First-principles data

Compound; Space group; Method; Result
Ba8IrPt2In; P2/m; r²SCAN; "saturation magnetization 0.008 T; spin polarisation P(E_F) -11 %"
Ba8PdAu2P; P2/m; r²SCAN; electronic density of states N(E_F) with SO coupling 0.73 per eV per atom
Sc5MnRh6; Immm; r²SCAN; "nearest-neighbour bond length d(Sc–Rh) 2.69 Å; nearest-neighbour bond length d(Mn–Rh) 2.75 Å"
La4SiSbSe2; P2/m; r2SCAN+rVV10; "44 component of the elastic stiffness tensor in Voigt notation 52.8 GPa; 55 component of the elastic stiffness tensor in Voigt notation 51.7 GPa; 66 component of the elastic stiffness tensor in Voigt notation 39.1 GPa; 15 component of the elastic stiffness tensor in Voigt notation -21.5 GPa; 25 component of the elastic stiffness tensor in Voigt notation 19.1 GPa; 35 component of the elastic stiffness tensor in Voigt notation 0.2 GPa"
LaAu2In2; P4/nmm; r²SCAN; "interband ε_2 at 0.5 eV 59; interband ε_2 at 0.75 eV 33; interband ε_2 at 1 eV 26; interband ε_2 at 1.25 eV 18; interband ε_2 at 1.5 eV 21; interband ε_2 at 2 eV 14"
K3Tl3CaBr8; R-3m; r2SCAN+rVV10; "mean atoms-in-molecules (AIM) charge on K 0.84 e; mean atoms-in-molecules (AIM) charge on Tl 0.68 e; mean atoms-in-molecules (AIM) charge on Ca 1.56 e; mean atoms-in-molecules (AIM) charge on Br -0.77 e"
Hf2NiPtCu2Al2; P-4m2; r²SCAN; "interband ε_2 at 0.5 eV 8.5; interband ε_2 at 0.75 eV 18; interband ε_2 at 1 eV 45; interband ε_2 at 1.25 eV 37; interband ε_2 at 1.5 eV 27; interband ε_2 at 2 eV 13"
CoTiRuO6; P-31c; r2SCAN+U; "n(Co 3d) per atom summed over filled states 7.1; occupied Co 3d band centre relative to E_F -3.06 eV; n(Ti 3d) per atom summed over filled states 1.9; occupied Ti 3d band centre relative to E_F -3.95 eV; n(Ru 4d) per atom summed over filled states 5.5; occupied Ru 4d band centre relative to E_F -4.69 eV"